DFT results

PET-OMAD-S (machine-learned potential) predicts that MgHf2Ir (Fm-3m) has a bulk elastic modulus of 145 GPa.
SevenNet-0 (machine-learned potential) gives Sc4ZrN4 (I4/m) a bulk elastic modulus of 179 GPa.
PBEsol predicts that TaCuZn2 (P4/mmm) has a bulk elastic modulus of 155 GPa.
PET-OMat-S (machine-learned potential) predicts that VSi2C3 (P3m1) has a bulk elastic modulus of 197 GPa.